{"formula": "Zr2TiNbN4", "sg": "P4mm", "case": "(110) surface, 6.7 Å film", "xc": "HSE06", "theoretical Eg [eV]": 0.00}
{"formula": "filled skutterudite CaFe4Sb12", "xc": "r²SCAN+rVV10", "electronic DOS in a window of about ±0.4 eV centered on the Fermi energy [states/eV per atom]": 0.394, "spin polarization P close to the Fermi level [%]": -80.64, "largest on-site spin moment [μB]": 0.878}
{"formula": "CaC6", "sg": "#194", "case": "neutral C vacancy, 42-atom cell", "xc": "HSE06", "electronic DOS in a window of about ±0.4 eV centered on the Fermi energy [states/eV per atom]": 0.166}
{"formula": "InGa6P3As4", "sg": "#160", "case": "Ge at the Ga position (site 1 of 6), 1 in 18", "xc": "PET-OMat-S+D3(BJ) (machine-learned potential)", "substitutional energy [eV]": 1.16}
{"formula": "In2Al5As7", "sg": "Cm", "xc": "B3PW91", "theoretical widest DOS gap near the Fermi level EF [eV]": 2.358, "theoretical HOMO-LUMO gap [eV]": 2.358}
{"formula": "NiTi martensite", "case": "(001) surface, 9.3 Å film", "xc": "HSE06", "work function [eV]": 4.03}
{"formula": "HfZrSn", "sg": "#189", "case": "(10-10) surface, 20.0 Å film", "xc": "r²SCAN+SOC", "electronic DOS in a window of about ±0.2 eV centered on the Fermi energy [states/eV per atom]": 0.688}
{"formula": "ZrCu2Si2", "sg": "#139", "case": "(100) surface, 11.2 Å film", "xc": "SevenNet-0 (machine-learned potential)", "surface energy σ [J/m2]": 1.50}
{"formula": "KMnCl3", "sg": "P21/m", "xc": "HSE06", "remark": "not the ground state", "net spin moment [μB/atom]": 1.00}
{"formula": "RuCo4Al5", "sg": "#123", "case": "(110) surface, 8.1 Å film", "xc": "PET-OMat-S (machine-learned potential)", "surface energy σ [J/m2]": 2.08}
{"formula": "YScAuAg", "sg": "#216", "case": "(110) surface, 7.4 Å film", "xc": "r²SCAN+D3(BJ)-ATM", "work function [eV]": 3.40}
{"formula": "In3S4", "sg": "#141", "case": "Zn at the In position (6-fold site), 1 in 12", "xc": "HSE06", "electronic DOS in a window of about ±0.4 eV centered on the Fermi energy [states/eV per atom]": 0.253}